Computed values

PBEsol predicts that a pseudomorphic rhodium monolayer on iridium (111) (remark: the added element's arrangement is assumed) has a work function φ of 5.27 eV. rev-vdW-DF2 gives the reaction MoHCp2* → MoH(Cp)* + (Cp)* on Si-terminated Mo3Si(110) (remark: this method missed its lab check) a forward barrier E_a,fwd, referenced to the adsorbed reactant of 0.11 eV. one-shot HSE06 on r2SCAN+rVV10 orbitals and geometries predicts that a substrate-free ZrO2 film 6 cation layers thick, cut parallel to the (100) plane of the antipolar Pbca crystal (indexed on a 10.1 × 5.3 × 5.1 Å cell, with 1 NH3 taken up on each face per 27 Å² cell) (remark: not checked against measurements; sensitive to the arrangement of H; the k-mesh can miss a band edge) has a two-surface average ionization energy (IE) of 6.23 eV, an electron affinity referenced to the mean vacuum level of the two surfaces of 0.84 eV and a calculated bandgap energy (counting any surface states) of 5.38 eV. r2SCAN-D4//ωB97X-D3(BJ) gives the removal of SH from gaseous V(SH)3 to leave V(SH)2 (remark: not checked against measurements) a ΔE_diss(0 K) of 3.16 eV. PBEsol on r2SCAN geometries predicts that dissolved Al in MoSi2 (space group I4/mmm) (rich limits set by the pure elements or spontaneous vacancies, ignoring other compounds) (remark: not checked against measurements; may not be converged with the cell's size; this route is in doubt) has a Mo-rich equilibrium activation enthalpy of interstitial diffusion, with its most stable site as the zero of energy of 6.68 eV and a Si-rich equilibrium activation enthalpy of interstitial diffusion, with its most stable site as the zero of energy of 5.78 eV. harmonic transition-state theory on r2SCAN+rVV10//rev-vdW-DF2 gives the elementary step C2H5* → C2H4* + H* at the N/Ti-terminated (100) surface of TiN (remark: the same calculation in rev-vdW-DF2 missed its lab check on barriers) a log₁₀ of the forward rate constant k_f (s⁻¹) at 200 °C of 0.1, a log₁₀ of the forward rate constant k_f (s⁻¹) at 300 °C of 2.4, a log₁₀ of the forward rate constant k_f (s⁻¹) at 400 °C of 4.0 and a log10 of the reverse rate constant in s⁻¹ at 300 °C, per site at unit coverages of 9.3. r2SCAN+rVV10 predicts that a free-standing (100) film of 8 cation layers cut from anatase (I41/amd) TiO2 (2×1 cell, with 7 H2O taken up on each face per 72 Å² cell) (remark: not checked against measurements) has an avg. bond length of surface O (CN = 2) of 1.86 Å, a mean Bader charge of 2-coordinate oxygen at the surface of -1.11 e, an avg. bond length of surface O (CN = 3) of 1.96 Å, a mean Bader charge of 3-coordinate oxygen at the surface of -1.19 e, a mean metal–ligand bond length of surface OH species attached to 1 metal centre of 1.94 Å and a ⟨q_Bader⟩ of μ_1-OH at the surface of -0.63 e. r²SCAN predicts that a magnesium–vacancy defect pair (Mg(Zn)–V(O)) in monoclinic Ga1 In1 O4 Zn1 (space group P2/m) (with its cations ordered, on the O site with 3 In + 1 Zn neighbours at a mean 2.12 Å, net spin 1 μB at charge +1 and 0 μB at charge 0, in a metastable form at charge 0) (remark: one charge is never the lowest (negative U); the pair isn't bound at some charges; such energies were too low in their lab check) has an E_opt (vertical), electron photoionization to the conduction band from charge 0 of 1.04 eV and a vertical PL energy, valence band hole captured by the defect at q = 0 of 0.75 eV. RPBE predicts that carbon segregated at the Ru(0001)∥Si-terminated 3C-SiC(111) coincidence interface (one solute atom per 0.76 nm², matched at 4:3 surface cells, rotated by 30°, SiC strained by 1.4% and 1.4%) (remark: not checked against measurements; an idealized interface, with no sites tried inside the SiC) has a minimum segregation energy over all sites, relative to an interstitial site in bulk Ru (negative if bound) of -0.58 eV. PBEsol gives tantalum diffusion along the (10-11)[1-210] symmetric tilt grain boundary in hexagonal close-packed ruthenium (remark: the same calculation in r2SCAN missed its lab check) an energy barrier for migration along [1-210] of the pair formed by Ta on a Ru site and a Ru vacancy of 2.00 eV and an energy barrier for migration along [10-1-2] of the pair formed by Ta on a Ru site and a Ru vacancy of 2.74 eV. ωB97X-D3(BJ) gives gaseous AlMe2(AsH3)⁺ (singlet, cation of: (arsine)dimethylaluminium) a Hirshfeld charge q(Al) of 0.67 e, a Hirshfeld charge q(CH3) of each methyl ligand of -0.07 e and a Hirshfeld charge on the arsine ligand of 0.48 e. LAK on r2SCAN geometries predicts that a Ga atom (bonded to 5 O; 2.38 Å from the defect) at an O vacancy (charge +2; the missing O was bonded to 4 In; nearest metals In at 2.4 Å, Ga at 2.4 Å, In at 2.6 Å, In at 2.7 Å and In at 2.7 Å) in amorphous In-Ga-Zn oxide (In:Ga:Zn = 3:1:1) (remark: such values missed their lab check; a learned potential made the glass; the structure isn't a minimum in HSE06) has a quadrupole interaction constant C_Q of the ⁷¹Ga nucleus of 10.4 MHz. binary-encounter-Bethe (BEB) theory on Hartree-Fock orbitals with an ωB97M-V threshold predicts that gaseous ZnMeBr (name: bromo(methyl)zinc) (remark: not checked against measurements) has a peak electron-impact total ionization cross section (TICS) of 10.1 Å² and a position of the maximum in the electron ionisation cross-section of 68 eV. HSE06 on r2SCAN geometries gives an ordered alloy with Ge on 1 of 2 Si sites in Si (space group Fd-3m) (neutral SiGe cell of symmetry F-43m, in tension along [111], other stresses relaxed) (remark: on a coarse k-mesh that may miss the band edges) an E_g at the highest stress reached in r2SCAN (highest filled to lowest empty state, 0 if the impurity supplies carriers) of 0.00 eV. LAK ΔSCF on r2SCAN geometries predicts that an Al atom (bonded to 7 Ti at 2.68 to 2.92 Å and 1 Hf at 2.75 Å; 3.8 Å from the defect's centre; 0.3 Å into the electrode from the electrode's outer plane) at Si on Hf's site (3.2 Å into the amorphous HfO2 from the electrode's outer plane) in a stack of amorphous HfO2 film with Ti3AlC(001) top and bottom electrodes (remark: atoms' shifts narrowly missed their lab check; one small model of the interface; the stack's own moments are left out; the frozen core made Al's shifts 12% off in test molecules) has an Al 2p CLS vs. the average BE in the defect-free electrode interior of -0.71 eV. transition-state theory on HSE06-D3(BJ)//r2SCAN+rVV10 predicts that the reaction O-Hf(NMe2)3* → O-Hf(NMe2)(NMeCH2)* + HNMe2 (hydrogen transfer between ligands; following O-H* + Hf(NMe2)4 → O-Hf(NMe2)3* + HNMe2; the grafted Hf is bonded to two O of the surface) on hydroxylated m-HfO2(-111) with 2.3 terminal and 2.3 bridging OH groups per nm² (1.31 nm² cell) (remark: not checked against measurements; the products lie above the transition state) has a log k (base 10, s⁻¹), 100 °C of -7.8, a log k (base 10, s⁻¹), 200 °C of -3.4, a log k (base 10, s⁻¹), 300 °C of -0.6 and a log k (base 10, s⁻¹), 400 °C of 1.4.